First-principles data

Nb6V in R-3, No. 148, +1.5% biaxial strain in the (0001) plane by MACE-MPA-0 (machine-learned potential) → volume 17.7 A^3/atom
W2Co3Ag3 in Amm2, No. 38 by MS1 → volume 14.1 A^3/atom
BaPdMnGa in R3m, No. 160 by DFT (r2SCAN) → ρ_calc 6.117 g cm⁻³, mean nearest-neighbour (NN) spacing 2.756 Å, lattice constant a 4.483 Å, unit-cell edge length c 17.23 Å, Mn-site bond length averaged over the 6 nearest neighbours 2.658 Å
Sr3MoS6 in P21/c by DFT-PBEsol → volume 24.2 A^3/atom
ZrSeTe in P21/m, No. 11, at 2 GPa by r2SCAN+D3(BJ) → longest Te–X distance (X = first-shell neighbor) 2.890 Å, relative change in volume ΔV/V_0 -6.395 %
InB3NP3 in Pm, No. 6 by revTPSS → density of states within about 0.2 eV of the Fermi energy 0.189 states/eV per atom
PbCd3SeTe3 in Pmm2, No. 25, +1% biaxial strain in the (001) plane by DFT-PBEsol → calculated lowest direct bandgap 1.462 eV
La2Zn5Ga3 in P-4m2 by PET-OMat-S (machine-learned potential) → formation energy per atom -0.46 eV atom⁻¹
Cr3IrN in Pm-3m by PET-OMat-S (machine-learned potential) → v_L (polycrystal) 6.102 km s⁻¹, aggregate shear-wave velocity V_S 3.481 km s⁻¹, elastic-constant Debye temperature T_D 516.2 K
β-germanium nitride, +2% biaxial strain in the (11-20) plane by DFT-PBEsol → directionally averaged hole effective mass (harmonic mean) 1.539 m0, strain energy per atom 10.01 meV per atom, ⟨σ_∥⟩ (tension positive) 6.498 GPa
Zr4SnC2Se in P-6m2, No. 187 by r2SCAN+rVV10 → density of states within about 0.2 eV of the Fermi energy 0.343 states/eV per atom
UO2Br in Cmcm, No. 63, +2.4% uniaxial strain along [100] by rVV10 → longest Br–X distance (X = first-shell neighbor) 3.058 Å, average strain perpendicular to the loading direction -0.372 %